r2SCAN+rVV10 gives Sr2ThSi2O8 (#166) a volume of 12.6 A^3/atom.
phonons at Γ and the response to a field (r2SCAN+rVV10) gives antimony(III) telluride (#62) (temperature: 600, carriers: electrons, doping: 19) an AMSET input static dielectric constant ε0 of 64.1 and an effective polar optical phonon energy of 14 meV.
r2SCAN+rVV10 predicts that the (0001) KBeAs surface (#194) (remark: may be polar) has an E_surf of 1.14 J m-2.
isotropic Eliashberg theory in r2SCAN gives LiMgB2 (#160) (spin-orbit: if heavy) a superconducting transition temperature from isotropic Eliashberg theory of 9.3 K.
r2SCAN predicts that TiAg2C (I4/mmm) has a magnetic moment per atom of 0.00 Bohr magnetons per atom.
HSE06 gives indium(III) iodide (#147) a calculated minimum direct energy gap of 1.93 eV.
AMSET without the carriers' screening of phonons (r2SCAN's bands fitted to HSE06's, with spin-orbit coupling) predicts that YSc2Au3Sb4 (I-42d) (temperature: 600, bands: hse06, carriers: holes, doping: 19) has a μp at 600 K from AMSET of 18 cm2/V·s, an AMSET hole mobility along the second-best axis at 600 K of 18 cm2/V·s, a Fröhlich scattering fraction for holes in the impurity-free crystal at 600 K of 85 %, a polar optical phonon scattering rate of holes in the pure crystal at 600 K of 50.8 per ps, a hole mobility at p = 10¹⁹ cm⁻³ and 600 K (AMSET) of 16 cm2/V·s and a hole conductivity σp from AMSET (10¹⁹ holes/cm³, 600 K) of 26 S/cm.
HSE06 predicts that pyrochlore yttrium pyrogermanate has a calculated minimum direct energy gap of 5.40 eV, a calculated electronic band gap Eg with SOC included of 5.28 eV, a ρ_calc of 5.97 g/cm³ and an energy relative to competing phases of 11 meV per atom.
r2SCAN gives NaNi6O12 (#162) a calculated energy band gap of 0.00 eV.
r2SCAN gives AgMg2ScS4 (#10) a calculated energy band gap of 0.70 eV.
r2SCAN gives YCo3O6 (#14) a ρ_calc of 6.27 g/cm³, an energy relative to competing phases of 7 meV per atom and a crystal binding energy relative to isolated atoms of 5.50 eV/atom.
r2SCAN gives the (001) surface of YCoC (P42/mmc) a workfunction of 1.97 eV.